Simulation summary

Calculations on orthorhombic Na$_{2}$MnF$_{4}$ in Pbam, No. 55 with r²SCAN+U yield an electron mass (along c) of 0.56 m_e, an electron mass (along a) of 0.59 m_e and an electron mass (along b) of 0.61 m_e.
With r²SCAN+rVV10, we obtain for KAgHgBr6 in P1 an electron mass (at 19° from [11−1]) of 0.76 m_e, an electron mass (at 20° from b) of 3.0 m_e and an electron mass (at 28° from [101]) of 7.8 m_e.